tetragonal CuHf3 (#123), point defect Zr_Hf (13-fold site), 1-in-24 replacement / hybrid DFT (HSE06) / density of states N(E) averaged over approximately EF ± 0.4 eV 0.676 states/eV per atom
tetragonal AgSn2 (#139), point defect Ga_Sn, 1-in-18 replacement / r2SCAN+SOC (remark: doubtful: it includes the strain energy of another functional's geometry) / substitution energy 0.05 eV
tetragonal Fe7Ga (#139) / MS0 / density of states N(E) averaged over approximately EF ± 0.4 eV 0.659 states/eV per atom / electron spin polarization in an energy window around EF -15.97 % / largest atomic spin magnetic moment 2.563 μ_B
Ti3Nb3Si4 (Amm2), Mn substituting for Ti (6-fold site), 1 in 9 / hybrid DFT (HSE06) / density of states N(E) averaged over approximately EF ± 0.4 eV 0.286 states/eV per atom / electron spin polarization in an energy window around EF 11.00 % / net μ_spin per cell 2.823 μ_B / largest atomic spin magnetic moment 3.595 μ_B
monoclinic CoNi2Si2Ti (#11), (1 0 0) slab, 11.4 Å thick film / DFT (r2SCAN) / calculated band gap Eg 0.00 eV
rhombohedral CdS2Se2Zn3 (#160), neutral point defect V_Cd, 32-atom supercell, referenced to the pure elements / vdW-DF-C09 (remark: doubtful: it includes the strain energy of another functional's geometry) / defect formation energy 3.42 eV
Sc4HfRu (P4/mmm), (110) surface, 4.5 Å film / MS-B86bl / work function 3.22 eV
monoclinic AuBr4Tl (#12), ultrathin sheet, 4-layer / SG4 / CBM depth below vacuum 5.69 eV
hexagonal CaCuSb (#194), (11-20) slab, 4.4 Å thick film / hybrid DFT (HSE06) / E_vac − E_VBM 4.46 eV
Pt7Rh3, film, in (100) orientation,, ~14 Å thick ({110} of the parent cubic lattice), outermost Pt replaced by Ru / DFT (PBEsol) / density of states N(E) averaged over approximately EF ± 0.2 eV 1.619 states/eV per atom / electron spin polarization in an energy window around EF 6.22 % / largest atomic spin magnetic moment 0.894 μ_B
SrY2O4 (Cmcm) / DFT (PBEsol) / B0 128 GPa
triclinic CaO5Pb2 (#2) / MACE-MPA-0+D3(BJ) (machine-learned potential) / formation energy per atom -1.64 eV per atom
triclinic Ag2BaSe3SnTe (#1), point defect Fe_Sn, 1-in-4 replacement / HISS (remark: doubtful: the run may have ended in a false, metastable or unconverged electronic or spin state) / calculated maximum bandgap in the neighbourhood of the Fermi energy 0.895 eV / net μ_spin per cell 4 μ_B / largest atomic spin magnetic moment 3.525 μ_B
rhombohedral NiPt3Se8 (#166), point defect Au_Pt, 1-in-12 replacement / DFT (r2SCAN) (remark: doubtful: it includes the strain energy of another functional's geometry) / substitution energy 1.84 eV
orthorhombic Co2NiSi5V (#44), (1 0 0) slab, 3.7 Å thick film / DFT (LDA) (remark: doubtful: it includes the strain energy of another functional's geometry) / γ_surf 2.21 J/m²
Hg4Zn2Se3S3 (Cm) / DFT (r2SCAN) / atomic volume 25.5 A^3/atom
orthorhombic As4HfNbTi4Zr2 (#38) / DFT (r2SCAN) / mean interatomic distance between niobium and its 5 nearest neighbouring atoms 2.754 Å
orthorhombic AsMgPSn (#24), point defect Ga_Sn, 1-in-8 replacement / hybrid DFT (HSE06) / calculated maximum bandgap in the neighbourhood of the Fermi energy 1.689 eV / calculated ε(lowest unoccupied) − ε(highest occupied) 0.000 eV
LaIrSn3 (I4mm), (100) surface, 7.1 Å film / optPBE-vdW (remark: doubtful: it includes the strain energy of another functional's geometry) / γ_surf 0.80 J/m²
orthorhombic BaIrRhSn2 (#22) / DFT (r2SCAN) / density of states N(E) averaged over approximately EF ± 0.4 eV 0.435 states/eV per atom
TaNb4Cu4Si4 (I4/m), neutral Nb vacancy, 26-atom cell, from the pure elements / DFT (r2SCAN) / defect formation energy 3.74 eV
tetragonal CuGa3Y2Zn4 (#115) / hybrid DFT (HSE06) / calculated band gap Eg 0.00 eV
tetragonal BaCaPt (#129), (1 0 0) slab, 11.8 Å thick film / hybrid DFT (HSE06) / work function 2.62 eV
tetragonal Al4InLa2Zn3 (#115), neutral point defect In_Zn (4-fold site), supercell size: 30 atoms / DFT (PBEsol) (remark: doubtful) / density of states N(E) averaged over approximately EF ± 0.4 eV 0.274 states/eV per atom